DFT results

formula; space group; system; method; remark; result
Al1 Ni1 Ru2 Ti2; P3m1; neutral Al vacancy (V_Al), 36 atoms per supercell, pure elements as reference; HSE06; doubtful: it includes the strain energy of another functional's geometry; E_f 3.27 eV
Li1 N2 U1(001) slab; I41/amd; 5.5 Å thick film; LDA; -; net magnetic moment μ 0.25 Bohr magnetons per atom
Al2 Ca6 O1; C2/m; -; PBEsol; -; N(E) within ~0.4 eV of EF 0.749 states/eV per atom
Al3 Co2 Ni1; P4/mmm; neutral Al vacancy (V_Al) (next to 4 Co and 4 Ni), 24 atoms per supercell, pure elements as reference; PBEsol; -; E_f 2.94 eV
Cs2AsTe3; P21/c; neutral Cs interstitial, 24-atom cell, from the pure elements; PBEsol; -; E_f -0.20 eV
Ag2 Ge1 Te3; Cmc21; -; PBEsol+D3(BJ); doubtful: the gap is so narrow that the bands may be crossed or inverted; computed Eg^dir 0.135 eV
CaYAuSeTe2; Cmcm; Co substituting for Au, 1 in 6; r2SCAN; doubtful: the run may have ended in a false, metastable or unconverged electronic or spin state; substitutional energy 0.37 eV
Al2 Ca1 Te4(100) slab; I422; 12.0 Å thick film; HSE06; -; computed bandgap energy 2.49 eV
Cr1 Ta4; -; (100) film, ≈7-Å-thick layer, film plane {210} in the underlying cubic frame, outermost Ta exchanged for Nb; r2SCAN; -; N(E) within ~0.2 eV of EF 1.146 states/eV per atom
Al6 As3 In1 P4; R3m; neutral In-on-Al antisite defect (In_Al) (site 3 of 6), supercell of 42 atoms; PBEsol; doubtful: it relaxed to a cell whose proportions differ from the given one's by over 8%; "computed maximum bandgap in the neighbourhood of the Fermi energy 1.142 eV; computed electronic gap between occupied and empty levels 1.142 eV"
Cd1 Ra1 Sb2 Sr1(010) slab; Cmc21; 9.4 Å thick film; r2SCAN; -; valence band maximum below the vacuum level 2.48 eV
Ga1 In2 Pt5; Pbam; -; r2SCAN; -; average bond length from In to its 12 closest atoms 2.876 Å
Ga2 Sn1 Te1(110) slab; I-42d; 13.1 Å thick film; PBEsol; -; electron affinity χ 4.05 eV
NpOSe; P4/nmm; Sb substituting for Se, 1 in 8; HSE06; doubtful; "N(E) within ~0.4 eV of EF 0.257 states/eV per atom; spin polarization near the Fermi level 11.98 %"
NbCu2; I4/mmm; (100) surface, 4.1 Å film; PBEsol; -; N(E) within ~0.2 eV of EF 0.953 states/eV per atom
Hg4 Mg1 S1 Te4(100) slab; Imm2; 9.1 Å thick film; r2SCAN; -; surface energy per unit area 0.21 J m⁻²
Cd1 F6 Rb2 Zn1; Fm-3m; -; HSE06; -; "computed maximum bandgap in the neighbourhood of the Fermi energy 5.601 eV; computed electronic gap between occupied and empty levels 5.601 eV"
Ir8 Ta1; I4/mmm; -; PBEsol; -; volume per atom 14.3 Å3/atom
Ag2 Hg1 La4 Sn1; Pmmm; -; r2SCAN; -; volume per atom 29.1 Å3/atom
Cd2 Se1 Te2 Zn1(100) slab; Cmc21; 6.6 Å thick film; PBEsol; -; electron affinity χ 3.83 eV
WCo2Al; P4/mmm; (110) surface, 9.6 Å film; EAM (force field); -; surface energy per unit area 1.95 J m⁻²
LiLa2FeO6; R-3; Ga substituting for Fe, 1 in 4; r2SCAN; not the ground state; "a 5.502 Å; lattice constant c 13.01 Å; average bond length at the dopant site (6 nearest neighbors) 1.944 Å; relative change in volume per atom 1.418 %"
Mo1 Rh2 Zr3; P4/mmm; Ti-for-Zr substitution (Ti_Zr) (14-fold site), 1-in-12 replacement; LDA; -; N(E) within ~0.4 eV of EF 0.713 states/eV per atom
F4 Li1 Sc1(001) slab; I41/a; 5.0 Å thick film; PBEsol; -; surface energy per unit area 0.36 J m⁻²